DFT-LDA gives a free-standing 2D crystal of Ga2SnI6 (#146) (2 layers) an E_vac − E_CBM of 4.07 eV.
AM05 predicts that alpha-quartz germanium dioxide(10-11) surface (#152) (10.3 Å film) has an E_vac − E_CBM of 6.38 eV.
HSEsol+SOC predicts that ordered In0.25Al0.75N(11-20) surface (#160) (6.4 Å film) has an E_vac − E_CBM of 3.56 eV.
HISS predicts that a sheet of Zr3Se4Te2 has an E_vac − E_CBM of 4.90 eV.
HISS gives Sn6SSe5(010) surface (#12) (12.6 Å film) an E_vac − E_CBM of 3.73 eV.
DFT-LDA gives the (11-20) surface of WSiC2 (R3m) (6.2 Å film) an E_vac − E_CBM of 4.78 eV.
HSE gives a sheet of TaMoReS6 an E_vac − E_CBM of 4.34 eV.
rVV10 predicts that a sheet of RhBr3 (C2/m) (1 layer) has an E_vac − E_CBM of 4.83 eV.
r²SCAN+rVV10 gives the (100) surface of Cr2MnZnF8 (C2/m) (6.8 Å film) (remark: not the ground state) an E_vac − E_CBM of 2.94 eV.
GGA-PBEsol predicts that the (001) surface of Pb3Sn2SeTe4 (I4/mmm) (15.8 Å film) has an E_vac − E_CBM of 3.75 eV.
PBEsol+D3(BJ) gives CsPbBiCl6(11-20) surface (#149) (3.7 Å film) an E_vac − E_CBM of 3.62 eV.
HSE06+D3 gives a sheet of Hf3TiS4Se4 (Cm) (2 layers) an E_vac − E_CBM of 5.19 eV.
DFT-LDA gives a free-standing 2D crystal of ordered W0.6Mo0.4S2 (#8) (1 layer) an E_vac − E_CBM of 4.21 eV.
DFT-LDA predicts that ZnAlAsS(11-20) surface (#160) (9.8 Å film) has an E_vac − E_CBM of 4.17 eV.
DFT-LDA predicts that Bi3GaO6(001) surface (#14) (4.1 Å film) (remark: doubtful: the cell's symmetry or starting geometry may have kept it from a lower structure) has an E_vac − E_CBM of 3.19 eV.
r²SCAN+rVV10 predicts that iron substituting for copper in a sheet of Cu2CrS4 (1 in 8) (remark: doubtful) has an E_vac − E_CBM of 5.28 eV.
r²SCAN+D4 predicts that Al2NP(010) surface (#8) (3.5 Å film) has an E_vac − E_CBM of 2.99 eV.
HSE predicts that the (001) surface of CsInBr2 (C2/c) (16.7 Å film) has an E_vac − E_CBM of 1.83 eV.
GGA-PBEsol predicts that sodium peroxide(110) surface (#64) (4.3 Å film) has an E_vac − E_CBM of 1.26 eV.
DFT-LDA gives LaBiO4(001) surface (#15) (6.2 Å film) an E_vac − E_CBM of 4.99 eV.
r²SCAN gives the (100) surface of In2Al3P2As3 (Imm2) (6.1 Å film) an E_vac − E_CBM of 4.80 eV.
GGA-PBEsol gives AuSbS2(001) surface (#2) (11.9 Å film) an E_vac − E_CBM of 4.73 eV.
HISS gives Sr2Sn3O8(110) surface (#12) (5.6 Å film) an E_vac − E_CBM of 2.60 eV.
r²SCAN+rVV10 gives a sheet of Hf3SnSe8 (P2/m) (1 layer) an E_vac − E_CBM of 5.79 eV.